DFT-r2SCAN run on Ba3ZrTi2O9 (space group P-3m1) finished: G_Hill = 110.9 GPa, E_Hill = 274.3 GPa, C11 = 324.5 GPa, C12 = 101.0 GPa, C13 = 96.84 GPa
PET-OMat-S (machine-learned potential) run on Ir3NiGe2Si2 (space group Pm) finished: G_Hill = 67.27 GPa, E_Hill = 178.7 GPa